According to RPBE, SrLa2In (Fm-3m) (remark: doubtful: the cell and its end members may not have kept one structure) has an E<sub>mix</sub> (ref. Sr<sub>3</sub>In and La<sub>3</sub>In, both Fm-3m) of 27.29 meV/atom.